Computed values

RPBE//rev-vdW-DF2 gives BH2 on the hfac-covered Ir(111) surface (1.9 hfac nm⁻²) (1.61 nm² cell, hfac: hexafluoroacetylacetonate) (remark: the same calculation in rev-vdW-DF2 missed its lab check on clean surfaces) a reaction energy of formation from gaseous BH3 and gaseous H2 of -1.53 eV.